DFT results

[EAM (force field)] Co-Ni-Pt-Cu compound Co2NiPtCu6 (No. 6): average volume per atom = 11.6 Å3/atom
[SevenNet-l3i5 (machine-learned potential)] Co-Cu compound CoCu2 (No. 139): formation energy per atom = 0.10 eV/atom
[DFT-HSE06] Ru-Co-Ni compound RuCo2Ni (No. 123): maximum spin magnetic moment on a single atom = 2.155 μ_B
[DFT-HSE06] Pb2SnS3 (lead tin sulfide) (No. 59), (100)-oriented surface, 12.4 Å film: calculated direct gap Eg,dir = 1.306 eV